Simulation summary

Formula & Space group & Functional & Elastic constant C$_{44}$ [GPa] & Poisson's ratio (Voigt–Reuss–Hill average) & Polycrystalline longitudinal elastic wave velocity v$_l$ [km/s] & Aggregate shear-wave velocity V$_S$ [km/s] & Debye temperature from elastic constants [K] \\
\hline
Co$_3$Ag$_2$Cu$_2$ intermetallic & I4mm & EAM (force field) & 65.44 & 0.357 & 4.523 & 2.133 & 301.3 \\